optB86b-vdW run on FeCoPtNi (space group #123), neutral antisite Ni on the Pt sublattice (NiPt), 32-atom cell, chemical potentials of the pure elements (remark: doubtful: it includes the strain energy of another functional's geometry) finished: E_form = 0.29 eV
MACE-MPA-0 (machine-learned potential) run on Mg3Zn5O8 (space group #6), neutral H at an interstitial site (H_i), 32-atom cell, chemical potentials of the pure elements finished: E_form = 1.11 eV
PBE run on In4Sb3As (space group P-43m), neutral In-on-As antisite, 32-atom cell, from the pure elements (remark: doubtful: it includes the strain energy of another functional's geometry) finished: E_form = 1.59 eV
PET-MAD-S 1.6 (machine-learned potential) run on TiNbRuMo (space group #216), neutral antisite Ti on the Mo sublattice (TiMo), 32-atom cell, chemical potentials of the pure elements finished: E_form = -0.97 eV
r2SCAN run on K2Sb4S7 (space group #15), neutral missing S atom (VS) (site 1 of 4), 26-atom cell, chemical potentials of the pure elements finished: E_form = 1.64 eV
LDA run on In2Al2PAs3 (space group #160), neutral missing P atom (VP), 32-atom cell, chemical potentials of the pure elements finished: E_form = 3.14 eV
SevenNet-0 (machine-learned potential) run on Ta2WMoC4 (space group #38), neutral antisite W on the Ta sublattice (WTa) (site 1 of 2), 24-atom cell, chemical potentials of the pure elements finished: E_form = 0.30 eV
PET-OMat-S (machine-learned potential) run on TiSnS3Se (space group #156), neutral antisite Sn on the Se sublattice (SnSe), 24-atom cell, chemical potentials of the pure elements (remark: doubtful: it includes the strain energy of another functional's geometry) finished: E_form = 1.75 eV